Computed values

crystal & symmetry & theory & ⟨q_Bader⟩(Rb) [e] & ⟨q_Bader⟩(Pb) [e] & ⟨q_Bader⟩(Nb) [e] & ⟨q_Bader⟩(Se) [e] \\
\hline
RbPbNbSe4 & No. 11 & r²SCAN+rVV10 & 0.83 & 1.03 & 1.68 & -0.88 \\